Simulation summary

crystal & space group & system & functional & remark & result & experiment \\
\hline
silver(I) chloride & R3m & cadmium substituting for silver (site 1 of 4), 1 in every 16 substituted & HSE06 & - & calculated maximum bandgap in the neighbourhood of the Fermi energy 2.167 eV; calculated HOMO-LUMO energy gap ΔEHL 0.000 eV & undoped AgCl (rock-salt, Fm-3m): band gap 3.2 eV (300 K, indirect) \\
CsGeO₆I & P312 & neutral oxygen-site vacancy, 27-atom simulation cell & AM05 & - & calculated maximum bandgap in the neighbourhood of the Fermi energy 2.366 eV; calculated HOMO-LUMO energy gap ΔEHL 2.366 eV & - \\
(100)-oriented Rb₂AgNbSe₄ surface & Fddd & film 6.0 angstroms in thickness & SCAN+rVV10 & doubtful: it includes the strain energy of another functional's geometry & surface energy per unit area 0.9 J/m^2 & - \\
Fe₆Ga₂N & P4/mmm & chromium substituting for iron (12-fold site), 1 in every 24 substituted & r²SCAN & doubtful & density of states N(E) averaged over approximately EF ± 0.4 eV 0.567 states/eV per atom; spin polarization P close to the Fermi level -48.85 %; total spin moment ms of the cell 53.14 Bohr magnetons; maximum spin magnetic moment on a single atom 3.182 Bohr magnetons & - \\